First-principles data

WSnS4 in I-4 / DFT-PBE / hole conductivity effective mass (directional harmonic mean) 0.707 m_e
LuScTa2O8 in P2, -2.25% biaxial strain in the (001) plane / DFT-PBEsol (remark: doubtful) / hole conductivity effective mass (directional harmonic mean) 2.931 m_e